Simulation summary

Crystal, Symmetry, Method, Remark, Result
HfZrSe10, Amm2, PET-OMAD-S+D3(BJ) (machine-learned potential), -, G_VRH 18.70 GPa; VRH Young's modulus 48.22 GPa; maximum zone-centre vibrational frequency of the computational cell 299.3 cm⁻¹; ΔH_mix relative to ZrSe5 (Cmcm) and HfSe5 (Cmcm) -0.084 meV/atom; isotropic Poisson ratio (VRH) 0.289
SnCuHf, P4/nmm, SevenNet-l3i5 (machine-learned potential), doubtful: it relaxed to a cell whose proportions differ from the given one's by over 8%, G_VRH 20.19 GPa; VRH Young's modulus 56.58 GPa; elastic stiffness constant C11 116.5 GPa; elastic stiffness constant C12 68.13 GPa; elastic stiffness constant C13 100.1 GPa; elastic stiffness constant C33 139.9 GPa
ZnFr2Te2, Ibam, PET-MAD-S 1.6 (machine-learned potential), -, G_VRH 8.34 GPa; VRH Young's modulus 20.24 GPa; isotropic Poisson ratio (VRH) 0.214; longitudinal wave velocity of the polycrystalline aggregate 2.019 km s⁻¹; polycrystalline transverse sound velocity 1.218 km s⁻¹; Debye temperature from elastic wave velocities 112.5 K
Ga2Mg3O6, R3m, PET-MAD-S 1.6 (machine-learned potential), -, G_VRH 50.97 GPa; VRH Young's modulus 137.9 GPa; elastic stiffness constant C11 231.7 GPa; elastic stiffness constant C12 153.2 GPa; elastic stiffness constant C13 93.84 GPa; elastic stiffness constant C33 265.0 GPa
RbKO, F-43m, SevenNet-0 (machine-learned potential), -, G_VRH 7.31 GPa; VRH Young's modulus 20.05 GPa; elastic stiffness constant C11 69.70 GPa; elastic stiffness constant C12 4.33 GPa; elastic stiffness constant C44 0.68 GPa; isotropic Poisson ratio (VRH) 0.372
niobium diphosphide (NbP2), C2/m, PET-OMAD-S (machine-learned potential), -, G_VRH 89.24 GPa; VRH Young's modulus 222.3 GPa; isotropic Poisson ratio (VRH) 0.246; longitudinal wave velocity of the polycrystalline aggregate 6.951 km s⁻¹; polycrystalline transverse sound velocity 4.035 km s⁻¹; Debye temperature from elastic wave velocities 533.1 K
ordered Ba0.5Sr0.5PtGe3, Amm2, MACE-MPA-0 (machine-learned potential), -, G_VRH 32.34 GPa; VRH Young's modulus 84.50 GPa; maximum zone-centre vibrational frequency of the computational cell 205.1 cm⁻¹; ΔH_mix relative to BaPtGe3 (I4mm) and SrPtGe3 (I4mm) 0.227 meV/atom; isotropic Poisson ratio (VRH) 0.306; longitudinal wave velocity of the polycrystalline aggregate 3.797 km s⁻¹
K2Mg2PSb, P4mm, DFT (PBEsol), -, G_VRH 18.39 GPa; VRH Young's modulus 45.26 GPa; elastic stiffness constant C11 66.12 GPa; elastic stiffness constant C12 8.33 GPa; elastic stiffness constant C13 15.82 GPa